DFT results

## CsInCl$_{2}$F$_{2}$ in No. 123
r2SCAN+rVV10 results
formation energy relative to the convex hull: 29 meV/atom
crystal binding energy relative to isolated atoms: 3.70 eV/atom
volumetric mass density: 3.94 g/cc

## Sr$_{2}$TaMoO$_{6}$ in No. 87
r2SCAN+U results
size of the spin moment per molybdenum atom with spin-orbit interaction included: 1.65 μ_B

## Zr$_{2}$MoGa$_{2}$ in No. 127
r2SCAN results
average partial charge on zirconium by Bader partitioning: 1.41 e
average partial charge on molybdenum by Bader partitioning: -0.42 e
average partial charge on gallium by Bader partitioning: -1.20 e

## Li$_{2}$CuIBr$_{2}$ in No. 36
r2SCAN+rVV10 results
heat of formation: -1.2 eV/atom

## Ca2Pd4ZnSi3 in P-4m2
r2SCAN results
bulk modulus B$_{0}$: 111 GPa

## D023 hafnium trialuminide in No. 139
r2SCAN results
V$_{zz}$(Hf): -5.25 ×10²¹ V/m²
EFG asymmetry (Hf): 0.00
absolute value of the nuclear quadrupole coupling constant of hafnium: 428 MHz
Hf NQR frequency ν$_{NQR}$ (highest line): 91.8 MHz

## LaAgAsO in No. 129
r2SCAN results
ε$_{2}$ at 3 eV excluding the intraband (Drude) term: 5.8
ε$_{2}$ at 5 eV excluding the intraband (Drude) term: 6.1

## Pt$_{5}$Cu$_{7}$ in No. 21
r2SCAN results
average Bader volume of Pt: 16.6 Å^3
average Bader volume of Cu: 11.0 Å^3

## C$_{15}$H$_{10}$N$_{2}$S in No. 2
r2SCAN+rVV10 results
effective electron mass at 3° to the c direction: 1.6 m₀
CB effective mass m$_{e}$* at 4° from the a* direction: 3.0 m₀
electron effective mass at 2° from the normal to the ac plane: 16 m₀

## Ca$_{2}$V$_{2}$O$_{7}$(O$_{2}$) in No. 15
r2SCAN results
absolute value of the nuclear quadrupole coupling constant of vanadium: 3.72 MHz
V NQR frequency ν$_{NQR}$ (highest line): 0.795 MHz

## Mg$_{2}$Au$_{4}$ZnIn in No. 166
r2SCAN results
distance between the nearest gold and zinc atoms: 2.70 Å
distance between the nearest magnesium and gold atoms: 2.75 Å
distance between the nearest gold and indium atoms: 2.89 Å

## Ba$_{2}$Ag$_{3}$In$_{6}$ in No. 189
r2SCAN results
hyperbolic bandwidth: 0.00 eV
⟨ε$_{2}$^inter⟩ (800–2500 nm): 48

## NiPdNbTe$_{3}$ in No. 11
r2SCAN+rVV10 results
orbital-resolved DOS at E$_{F}$ for Ni 3d (eV⁻¹ per Ni atom): 0.47
orbital-resolved DOS at E$_{F}$ for Pd 4d (eV⁻¹ per Pd atom): 0.43
orbital-resolved DOS at E$_{F}$ for Nb 4d (eV⁻¹ per Nb atom): 0.51
orbital-resolved DOS at E$_{F}$ for Te 5s (eV⁻¹ per Te atom): 0.009
orbital-resolved DOS at E$_{F}$ for Te 5p (eV⁻¹ per Te atom): 0.40

## Nb3Ru2Ir in Cmmm
r2SCAN results
plasma energy: 5.96 eV
RMS Fermi velocity: 4.36 ×10⁵ m/s
resistivity–mean free path product (ρλ): 6.83 ×10⁻¹⁶ Ω m²
ħω_p,min: 5.67 eV
maximum plasma frequency: 6.25 eV
figure of merit ρλ along the optimal transport axis: 6.15 ×10⁻¹⁶ Ω m²

## ScZrS in P4/nmm
r2SCAN results
plasma energy: 3.60 eV
RMS Fermi velocity: 3.53 ×10⁵ m/s
resistivity–mean free path product (ρλ): 14.9 ×10⁻¹⁶ Ω m²
ħω_p,min: 3.52 eV
maximum plasma frequency: 3.64 eV
figure of merit ρλ along the optimal transport axis: 14.3 ×10⁻¹⁶ Ω m²

## ordered Ba$_{3}$BiSb$_{0.5}$As$_{0.5}$ in No. 14
r2SCAN+rVV10 results
Sb 5s electron count per atom (filled states): 1.8
centre of gravity of the occupied Sb 5s states with respect to the top of the valence band: -7.43 eV
Sb 5p electron count per atom (filled states): 5.0
centre of gravity of the occupied Sb 5p states with respect to the top of the valence band: -0.63 eV
As 4s electron count per atom (filled states): 1.8
centre of gravity of the occupied As 4s states with respect to the top of the valence band: -8.70 eV

## BiCoSnO$_{5}$ in No. 15
r2SCAN+U results
net spin moment: 0.0 μB per atom

## Sn$_{2}$SbSe in No. 123, Mössbauer hyperfine parameters of 119Sn
r2SCAN+rVV10 results
average isomer shift relative to CaSnO$_{3}$ or SnO$_{2}$: 3.02 mm/s

## RbKGeBr$_{4}$ in No. 107
r2SCAN+rVV10 results
m$_{h}$* (ab plane): 0.097 m₀

## Ni(ClO4)2 in R-3
r2SCAN+rVV10 results
valence band effective density of states N$_{v}$ at 300 K: 3.4e+21 per cm³
energy offset ΔE to the next same-spin valence band: 0.17 eV
ΔE to VB top of opposite spin: 0.12 eV

## SrCaMgSbAs in Cmc21
r2SCAN+rVV10 results
elastic stiffness constant C$_{11}$: 95.7 GPa
elastic stiffness constant C$_{12}$: 31.1 GPa
elastic stiffness constant C$_{13}$: 28.7 GPa
elastic stiffness constant C$_{22}$: 71.1 GPa
elastic stiffness constant C$_{23}$: 25.8 GPa
elastic stiffness constant C$_{33}$: 52.9 GPa

## C12H8ClNO5S in P-1
r2SCAN+rVV10 results
hole effective mass at 13° from the b axis: 4.4 m₀
hole effective mass at 14° from the normal to the bc plane: 7.8 m₀

## SrPd2 in P63/mmc
r2SCAN results
N(E$_{F}$): 0.22 per eV per atom

## ScPdCu$_{4}$ in No. 216
r2SCAN results
Sc 3d electron count per atom (filled states): 1.9
E$_{F}$-referenced center of mass of the occupied Sc 3d partial DOS: -2.47 eV
Pd 4d electron count per atom (filled states): 9.4
E$_{F}$-referenced center of mass of the occupied Pd 4d partial DOS: -2.91 eV
Cu 3d electron count per atom (filled states): 9.7
E$_{F}$-referenced center of mass of the occupied Cu 3d partial DOS: -3.24 eV

## Na$_{3}$Ce$_{2}$PaS$_{6}$ in No. 12
r2SCAN results
μ_0M_s: 0.16 T
spin polarization at the Fermi level: 96 %

## CsCeI$_{4}$ in No. 15
r2SCAN+U results
centre of gravity of the occupied I 5p states with respect to the top of the valence band: -1.48 eV

## ErPtAl in No. 62
r2SCAN results
distance between the nearest platinum and aluminum atoms: 2.58 Å
distance between the nearest erbium and platinum atoms: 2.82 Å

## V$_{2}$W$_{3}$Cr$_{2}$ in No. 166
r2SCAN results
R(450 nm): 56 %
R(550 nm): 58 %
R(633 nm): 58 %
R(650 nm): 58 %

## Rb$_{2}$MoI$_{2}$Cl$_{4}$ in No. 139
r2SCAN+U+rVV10 results
distance between the nearest molybdenum and chlorine atoms: 2.38 Å
distance between the nearest molybdenum and iodine atoms: 2.80 Å
distance between the nearest rubidium and iodine atoms: 3.69 Å

## Hf2ZrNi4Bi2Sb2 in I-42m
r2SCAN shifted to the HSE06 gap results
RI at 589 nm (polarization ⊥ c): 5.26
c-axis refractive index at 589 nm: 5.28

## Ti6CuP2 in P-62m
r2SCAN results
plasma energy: 3.00 eV
RMS Fermi velocity: 2.71 ×10⁵ m/s
resistivity–mean free path product (ρλ): 15.2 ×10⁻¹⁶ Ω m²
ħω_p,min: 1.92 eV
maximum plasma frequency: 4.42 eV
figure of merit ρλ along the optimal transport axis: 7.03 ×10⁻¹⁶ Ω m²

## Rb$_{2}$Y$_{2}$NpO$_{6}$ in No. 12
r2SCAN results
hole eff. mass (b direction): 11 m₀
hole effective mass along the a axis: 32 m₀